Simulation summary

Q: What does hybrid DFT (HSE06) give for ErO2Pd [R-3m]?
A: The net spin moment is 0.69 μB per atom.